Within r²SCAN+rVV10, isolated Re atom on free-standing monolayer h-BN with a 55-77 Stone-Wales defect (as adsorbed, incident from above, supercell with 72 atoms in the sheet) is found to have a highest filled level relative to the vacuum (on the atom's side) of -4.33 eV and a lowest empty level relative to the vacuum (on the atom's side) of -2.72 eV.
Within binary-encounter-Bethe (BEB) theory on G0W0 levels//ωB97X-D3(BJ), gaseous As(OEt)3 (name: triethoxyarsine) (remark: not checked against measurements) is found to have an electron-impact ionization rate coefficient (Maxwellian electrons, kT = 2 eV) of 4.6e-16 m³/s, an electron-impact ionization rate coefficient (Maxwellian electrons, kT = 3 eV) of 4.2e-15 m³/s, an electron-impact ionization rate coefficient (Maxwellian electrons, kT = 5 eV) of 3e-14 m³/s and an electron-impact ionization rate coefficient (Maxwellian electrons, kT = 10 eV) of 1.7e-13 m³/s.
Within optB88-vdW//rev-vdW-DF2, the reaction (CH3)2NNH2* → CH3N(CH2)NH2* + H* on Rh(111) precovered with 1.9 (Cp) per nm² (1.57 nm² cell) (remark: the same calculation in rev-vdW-DF2 missed its lab check on clean surfaces' barriers; any barrier to entering the layer is left out) is found to have an energy of the transition state relative to the gas-phase reactant of -0.51 eV.
Within ωB97M-V/SMD//B3LYP-D4, the first intermediate in the aqueous cleavage of the Ge-O bond of Ge(OH)3-OSiH3 (a cluster model of SiGe's oxide) by OH⁻ (6 further explicit waters, etchant at 1 mol/L, associative path; at this point: adduct) is found to have a Ge-O Wiberg bond order (bond to the leaving group) of 0.62, an intrinsic atomic orbital charge on the central Ge of 1.71 e and an intrinsic atomic orbital charge on the leaving O of -1.01 e.
the GaAs(110)-supported Mg_6 cluster (bare support) (unreacted with the surface) was studied in rev-vdW-DF2 (remark: the same calculation in r2SCAN+rVV10 missed its lab check; the flat form isn't level), where its energy of the heaped or upright form less the flat-lying form equals 0.60 eV.
Within HSE06 on r²SCAN geometries, a Zn atom (bonded to 4 O; 3.99 Å from the defect) at interstitial H (charge -1; as H on metal; nearest metals Zn at 1.6 Å, Zn at 1.8 Å, Ga at 3.2 Å, Ga at 3.4 Å and Zn at 3.5 Å) in non-crystalline Ga-Zn oxide of metal composition Ga:Zn = 1:2 (remark: such values missed their lab check; a learned potential made the glass; usually not the lowest form at this charge; includes a lasting rearrangement of the glass) is found to have a quadrupole coupling C_Q of ⁶⁷Zn of 27.8 MHz.
a parallel bilayer of CdI2-type ZnBr2 on HfSe2 sliding from AbC AbC to AbC BcA stacking (site order bottom to top, uppercase = anion, coherently strained layers) was studied in LDA (remark: not checked against measurements; the LDA lacks long-range dispersion), where its interlayer binding energy (in AbC AbC stacking) equals 9.90 meV/Å².
Within DD-PBE0 on HSE06 geometries, the ($\mathrm{Y_{Al}}$–$\mathrm{N_{i}}$) defect complex in wurtzite aluminum nitride (P6$_3$mc, No. 186) (charge +2, spin 1/2, about C1 symmetry, nucleus: Y with 6 N at 2.11 to 3.10 Å, part of the defect, 2.35 Å from the atom with the most spin) (remark: the isotropic part lacks core polarization) is found to have an isotropic ⁸⁹Y hyperfine coupling a of 3.59 MHz and an axial ⁸⁹Y hyperfine coupling b (A∥ = a + 2b) of -0.61 MHz.
Within LAK on r²SCAN geometries, an O atom (bonded to 2 In and 2 Ga at 1.93 to 2.25 Å) in non-crystalline In-Ga oxide of metal composition In:Ga = 1:2 (defect-free, melt-quenched sample 4) (remark: such values missed their lab check; a learned potential made the glass) is found to have a quadrupole coupling C_Q of ¹⁷O of -3.38 MHz.
An O atom (bonded to 2 Ga and 1 Zn; 1.90 Å from the defect) at interstitial H (charge -1; as a hydroxyl; nearest metals Ga at 2.3 Å, Ga at 2.3 Å, Zn at 3.0 Å, Ga at 3.0 Å and Ga at 3.1 Å) in non-crystalline Ga-Zn oxide of metal composition Ga:Zn = 5:1 was studied in r²SCAN (remark: not checked against measurements; a learned potential made the glass; the structure isn't a minimum in HSE06; metals trap two of the electrons; without the cell's charged background, about 0.2 eV higher per unit of positive charge; with the core hole its sign may differ), where its initial-state O 1s binding-energy shift (relative to its element's mean in the defect-free film) equals -0.72 eV and its initial-state O 1s binding-energy shift (relative to the same atom without the defect) equals -0.30 eV.
A surface Ti atom (bonded to 5 O, and to Cl of the adsorbate; 0.7 Å below the adsorbate-free surface's top heavy atom; one of 2 alike) beside intact adsorbed AlCl3 on bare anatase TiO2(101) (coverage 0.86 per nm²) was studied in HSE06 ΔSCF on r²SCAN+rVV10 geometries (remark: its lab check passed, but had no case like this; less sure for a transition metal in a compound), where its core-level Ti 2p3/2 binding-energy shift (relative to the substrate's own line) equals -0.09 eV.
The band of the Si-O stretch of OH bonded to Si (mixed with the motion of the slab's own bonds; bend of OH bonded to Si; the higher in wavenumber of 2 such; 6 modes per cell) at the reacting site after the step O-SiMe3* + BCl3 → O-BCl2* + SiMe3Cl (earlier: SiMe3(NMe2) binds at O-H and loses NMe2 as HNMe2) on Q³ α-cristobalite SiO$_2$(101) surface (4.9 SiOH nm⁻²) (in-plane cell area of 1.6 nm²) was studied in r²SCAN+rVV10 (remark: not checked against measurements; the product may have lower forms), where its infrared intensity (per cell, field normal to the surface) equals 220 km/mol.